Ni5Zn3 (space group Cmmm) | r²SCAN | magnetization M 0.1 μB per atom